Computed values

| crystal | system | method | remark | segregation energy from the same sort of site in bulk NiAl (negative if bound) (most stable site) [eV] |
|---|---|---|---|---|
| Σ5 (310)[001] symmetrical tilt grain boundary of CsCl-type NiAl with interstitial carbon | with 1.29 solute atoms per square nanometre | RPBE | not checked against measurements | -1.57 |